{"compound": "Mg2Al2Se5", "space_group": "P-3m1", "method": "r2SCAN+rVV10", "B [GPa]": 37.5}
{"compound": "Mg4PdGa", "space_group": "I422", "method": "r²SCAN", "nearest-neighbour bond length d(Pd–Ga) [Å]": 2.60, "nearest-neighbour bond length d(Mg–Pd) [Å]": 2.81}
{"compound": "Ba4Bi3MgO12", "space_group": "Im-3m", "method": "r²SCAN", "C11 [GPa]": 226, "C12 [GPa]": 64.5, "C44 [GPa]": 71.4}
{"compound": "Br2 F1 Ti1", "space_group": "Immm, orthorhombic", "method": "r2SCAN+U+rVV10", "density-of-states mass md* for holes [mₑ]": 4.5, "hole effective density of states (Nv) at 300 K [per cm³]": 2.4e+20, "separation of the two highest valence bands in the VBM spin channel [eV]": 0.89}
{"compound": "C8H6N2S6", "space_group": "P2_1/c, monoclinic", "method": "r2SCAN+rVV10", "average electron effective mass [mₑ]": 0.87}
{"compound": "Au1 Ga2 Hf2", "space_group": "P4/mbm, tetragonal", "method": "r²SCAN", "optical reflectivity R at 450 nm [%]": 47, "optical reflectivity R at 550 nm [%]": 48, "optical reflectivity R at 633 nm [%]": 50, "optical reflectivity R at 650 nm [%]": 50}
{"compound": "Hg1 Te3 Zn2", "space_group": "Cc, monoclinic", "method": "HSE06", "computed smallest direct gap [eV]": 1.44, "computed band gap with SOC [eV]": 1.14, "computed direct band gap with SOC [eV]": 1.14}
{"compound": "Co3 O14 P4 Sr1", "space_group": "P2_1/c, monoclinic", "method": "r2SCAN+U", "C46 [GPa]": -5.6}
{"compound": "Sn3 Te3 Y10", "space_group": "P-62m, hexagonal", "method": "r²SCAN", "cell volume per atom [Å3/atom]": 27.9}
{"compound": "C9H11CuNO3", "space_group": "P-1, triclinic", "method": "r2SCAN+rVV10", "mean Bader effective charge QB of N [e]": -1.33, "mean Bader effective charge QB of H [e]": 0.06, "mean Bader effective charge QB of Cu [e]": 1.16, "mean Bader effective charge QB of C [e]": 0.35, "mean Bader effective charge QB of O [e]": -1.22}
{"compound": "Ag1 Cl6 Cs2 Yb1", "space_group": "Fm-3m, cubic", "method": "r2SCAN+rVV10", "nearest-neighbour bond length d(Yb–Cl) [Å]": 2.59, "nearest-neighbour bond length d(Ag–Cl) [Å]": 2.68, "nearest-neighbour bond length d(Cs–Cl) [Å]": 3.73}
{"compound": "ordered Zr0.25Ti0.75Ru", "space_group": "Pmmm, orthorhombic", "method": "r²SCAN", "mean Zr Bader volume [Å^3]": 12.2, "mean Ti Bader volume [Å^3]": 9.4, "mean Ru Bader volume [Å^3]": 20.2}